DFT results

Formula, Space group, Case, measured, Theory, Remark, VBM depth below vacuum [eV]
Ge1 I1 P1 Sn1, Pmn2₁, "2D slab, 1-layer-thick film", -, LDA, -, 5.5
O3 Pd1 Se1, P2₁/m, "2D slab, thickness of 2 layers", -, HSE06@PBE, -, 6.3
(0001) hexagonal Na₃Sb surface, -, slab thickness = 14.2 Å, "Na3Sb (P63/mmc): ionisation energy = 3.1 eV (film, effective photoemission threshold of photocathode)", PBEsol, -, 2.8
Al2NP, R3m, "(11-20) surface, 5.2 Å film", -, PBE, -, 5.3
zinc-blende GaN, F-43m, "(110) surface, 11.1 Å film", GaN (P63mc): ionisation energy = 7.5 eV (p-type; sum of electron affinity and band gap), r2SCAN, -, 5.9
(112̄0) ferroelectric LiTaO₃ surface, R3c, slab thickness = 5.1 Å, -, PBE0@PBE, -, 7.9
(1 1 0) cubic AlP surface, -, slab thickness = 9.7 Å, -, PBE+D3(BJ), -, 5.6
corundum-type In2O3, R-3c, "(0001) surface, 7.3 Å film", In2O3 (Ia-3): ionisation energy = 8.15 eV, PBEsol, -, 6.7
Mo1 S3 Se1 W1, -, "substitutional scandium on the molybdenum site (Sc(Mo)) in a sheet, 25% Sc doping", -, SCAN, doubtful, 5.9
Ga2TeSe, -, sheet, -, PBE+D3(BJ), doubtful, 5.5
(101̄0) S1 Se1 Zn2 surface, P6₃mc, slab thickness = 3.4 Å, -, PBEsol, -, 5.8
Cr1 Na1 Se2, -, "thin (112̄0)-oriented layer, about 8 Å thick, orientation given in the ordered crystal's axes, with silver in place of the outermost sodium", -, PBE, -, 4.9
SrPbBr2I2, C2/m, "sheet, 2 layers", -, HSE06@PBE, -, 7.1
(0 1 0) Al2 B2 N3 P1 surface, Cm, slab thickness = 4.0 Å, -, PBE, -, 5.1
(112̄0) Pt1 Se1 Te1 surface, P3m1, slab thickness = 3.9 Å, -, PBE, -, 4.7
(112̄0) As1 Br1 Cu2 surface, P3m1, slab thickness = 7.1 Å, -, PBEsol, -, 4.5
AlN, F-43m, "(110) surface, 12.4 Å film", "AlN (P63mc): ionisation energy = 9.5 eV (air-exposed epitaxial film, unchanged after sputter and anneal, synchrotron ARUPS)", PBE+D3, -, 5.6
(0 1 0) N4 Si2 Sn1 surface, P2₁/m, slab thickness = 6.1 Å, -, PBEsol, -, 6.0
(112̄0) Mg1 O3 Zr1 surface, R3c, slab thickness = 10.7 Å, -, PBE, -, 6.6
(1 0 0) Ge1 Sc2 Se2 Te2 surface, Imm2, slab thickness = 8.4 Å, -, LDA, -, 4.8
(1 0 0) wurtzite-derived ZnSiN₂ surface, -, slab thickness = 10.6 Å, -, PBE, -, 5.5
LiSi2N3, Cmc21, "(110) surface, 9.2 Å film", -, r2SCAN, -, 5.7
(112̄0) Al1 As2 Ga2 Sb1 surface, P3m1, slab thickness = 8.4 Å, -, PBEsol, -, 4.9
r-BN, -, "2D slab, 1-layer-thick film", -, HSE06, -, 6.6